[PBEsol with a finer k-mesh on r²SCAN+rVV10 geometries] Pt(111)/w-Al0.67Sc0.33N(0001)/Pt(111) capacitor in short circuit, 8 cation planes thick, ordered alloy with zigzag chains of the rarer cation, fcc Pt strained to fit the film, abrupt single-domain model, polarized from bottom to top, with one N moved from the film's outermost layer into the electrode at the bottom interface, one per 55 Å², neutral cell (remark: not checked against measurements; an electrode reconstructed): energy cost of moving the N atom from the film into the electrode = 1.89 eV